compound & symmetry & theory & cell length a [Å] & unit-cell edge length c [Å] \\
\hline
Ti4GeN3 & P63/mmc & r2SCAN meta-GGA & 3.008 & 22.66 \\